[Boltzmann equation in PET-OMat, on a structure that the potential relaxed and DFT didn't] tetragonal Gd₂O₂Te (No. 139), temperature: 300: mean lattice thermal conductivity at 300 K by the Boltzmann equation in a learned potential = 9.01 W/(m K), lattice thermal conductivity in its best direction at 300 K by the Boltzmann equation in a learned potential = 11.62 W/(m K), lattice thermal conductivity in its worst direction at 300 K by the Boltzmann equation in a learned potential = 3.80 W/(m K), ratio of the best direction's lattice thermal conductivity to the worst's at 300 K by the Boltzmann equation in a learned potential = 3.06, mean lattice thermal conductivity with one isotope of each element at 300 K by the Boltzmann equation in a learned potential = 9.22 W/(m K), mean width of the phonons, as a share of their frequency, at 300 K by the Boltzmann equation in a learned potential = 1.26 %
[r2SCANh] Ba2SrRuH6O (P4/mbm): volume = 13.9 Å³/atom
[r²SCAN] Ca4Nb2O9 (P3c1): density = 4.12 g/cm³, energy above competing phases = 26 meV/atom, cohesive energy = 6.34 eV/atom
[HSE06 with spin-orbit coupling where it matters, over all directions] orthorhombic ZnInNS (No. 31): electron effective mass = 0.15 m_e
[r²SCAN] (111)-oriented orthorhombic CaTa₃ON₅ surface (No. 45): surface energy = 1.27 J/m2
[r2SCAN+rVV10] triclinic Cu₃Cd₆In₃Sn₂S₁₄ (No. 1): calculated band gap = 0.90 eV
[HSE06] tetragonal CdAs₂ (No. 98): calculated least direct gap = 1.49 eV
[r2SCAN+rVV10, with independent particles] orthorhombic CoTe₃ (No. 58): film's extinction coefficient k at 365 nm = 3.20, film's refractive index n at 365 nm = 2.74
[the Boltzmann equation for a metal (on r2SCAN's electron-phonon coupling, with PBEsol's spin-orbit correction)] cubic Rh₂Sb (No. 225), spin-orbit: if heavy: phonon-limited resistivity at 300 K in r2SCAN, with any correction for spin-orbit coupling = 5.47 μΩ cm, phonon-limited resistivity at 300 K along the best direction in r2SCAN, with any correction for spin-orbit coupling = 5.47 μΩ cm, ratio of the highest to the lowest resistivity by direction in r2SCAN, with any correction for spin-orbit coupling = 1.00, mean free path of electrons at 300 K in r2SCAN, with any correction for spin-orbit coupling = 21.5 nm, Drude lifetime of the electrons at 300 K = 26.9 fs, resistivity at 300 K of a square wire 8 nm wide in r2SCAN, with any correction for spin-orbit coupling = 20.9 μΩ cm
[r²SCAN] PdScTe (F-43m), wavelength: 633, thickness: 10: yellowness b* = -8, chroma C* = 9, share of sunlight that a flat surface absorbs = 55 %, transmittance of daylight through a film 10 nm thick = 57 %, width of the hyperbolic range of photon energy = 0.00 eV, contrast of the reflectance between polarisations at 633 nm = 0 points
[r2SCAN+rVV10] tetragonal TiGeTe (No. 129): shear modulus = 41 GPa, Young's modulus = 97 GPa
[r²SCAN] monoclinic ZnBeSi₂N₄ (No. 7): volume = 9.3 Å³/atom
[r²SCAN] tetragonal BeH₂ (No. 115): calculated band gap = 4.59 eV
[phonons at Γ and the response to a field (r2SCAN)] ZnInGaSnO6 (R3), temperature: 300, bands: hse06, carriers: electrons, doping: 19: static permittivity, as AMSET was given it = 14.4, polar phonon's effective energy = 66 meV
[r2SCAN, with independent particles] cubic Sc₃Ru₄Sn (No. 229): film's extinction coefficient k at 365 nm = 2.48, film's refractive index n at 365 nm = 3.92
[derived from displacements and Berry phases for the dielectric response (r2SCAN+U)] CuTiO3 (P-1): lowest polar vibration = 131 cm⁻¹
[r2SCAN+rVV10] orthorhombic YTc₃Si₂ (No. 38), without spin polarization: volume = 16.2 Å³/atom
[r²SCAN] cubic ScHO (No. 216): magnetic moment = 0.00 μB/atom
[PBEsol] tetragonal Mg₅Al₁₆O₃ (No. 139): shear modulus = 37 GPa, Young's modulus = 96 GPa
[r2SCAN+rVV10] orthorhombic PtGeSe (No. 29): density = 10.45 g/cm³, energy above competing phases = -201 meV/atom, cohesive energy = 4.92 eV/atom [experiment: density 10.57 g/cm³ (X-ray density)]
[r²SCAN] monoclinic BaS₈ (No. 5), element: Ba: lowest frequency by r2SCAN among the optical phonons at the zone's centre and the waves that double the cell = 16 cm⁻¹
[r²SCAN] (0001)-oriented trigonal LiMgO surface (No. 164): work function = 3.58 eV
[r2SCAN+rVV10] Hf2Si3 (Pmmn): plasma frequency along a = 4.25 eV, plasma frequency along b = 4.53 eV, plasma frequency along c = 2.93 eV, highest plasma frequency of any direction = 4.53 eV
[AMSET without the carriers' screening of phonons (r2SCAN's bands fitted to HSE06's, with spin-orbit coupling)] tetragonal ordered In₀.₅Al₀.₅Sb (No. 122), temperature: 300, bands: hse06, carriers: holes, doping: 19: rate at which polar phonons scatter holes in the pure crystal at 300 K = 13.3 per ps, Seebeck coefficient with 10¹⁹ holes per cm³ at 300 K by AMSET = 236 μV/K